## SiF4 adsorbed on Ru/Si-terminated CsCl-type RuSi(110) precovered with 12.3 F per nm², 0.97 nm² cell
rev-vdW-DF2 results
remark: the surface itself rearranges; the layer rearranges into a lower form than its reference; an adsorbed state may be short-lived; the layer has a lower arrangement that the search missed; may include a further rebuilding of the surface
longest fluorine-silicon bond length in the adsorbate: 1.60 Å